CH2CC(O)O on Ir(100)
functional: rev-vdW-DF2
remark: this method missed its lab check
formation energy (against CH4(g), H2O(g) and H2(g)): 3.13 eV

CH3O adsorbed on Mo(110) already carrying 8.0 O adatoms per square nanometre, lateral cell area: 1.12 nm²
functional: rev-vdW-DF2
remark: this method missed its lab check on clean surfaces
formation energy (against CH4(g), H2O(g) and H2(g)): -0.55 eV
change in adsorption energy from the clean surface (positive if weaker): -0.01 eV